r2SCAN gives P on Al's site in InAl3As4 (P-43m) (an ordered alloy) an unpaired-spin count for q = +2 of 0.0, an unpaired-spin count for q = +1 of 1, an unpaired-spin count for q = 0 of 0.0, an unpaired-spin count for q = -1 of 1, an unpaired-spin count for q = -2 of 0.0 and a P local moment for q = +1 (PAW sphere) of 0.10 μ_B.
HSE06+rVV10 on r²SCAN+rVV10 geometries predicts that Zr adatom on a free-standing 1H-MoTe₂ monolayer with a V_Te2 column vacancy (top and bottom Te of the same column missing) (remark: the same calculation in r2SCAN+rVV10 missed its lab check; at its deepest site the atom has taken the place of one Mo, which it pushed off) has an Eb at the lowest-energy site, relative to the free atom (positive = bound) of 7.36 eV and an energy change from an adatom on the pristine sheet to the most stable site of -4.77 eV.